First-principles data

[DFT (r2SCAN)] 4H-SiC (P63mc) with In on 2.08% of the C sites (1.0×10²¹ cm⁻³), periodic array of neutral dopants, site beside 4 Si (hexagonal), at the undoped r2SCAN lattice, site symmetry 3m, no spin-orbit coupling (remark: not checked against measurements; another form is close in energy, and other methods may prefer it): calculated mean energy of the majority-spin In p level in the gap (above the valence band edge) = 1.28 eV, calculated bottom of the majority-spin In p level in the gap (above the valence band edge) = 1.15 eV, calculated top of the majority-spin In p level in the gap (above the valence band edge) = 1.41 eV, occupied fraction of the majority-spin In p-derived defect level in the energy gap = 100 %, share on In of the majority-spin In p level in the gap = 31 %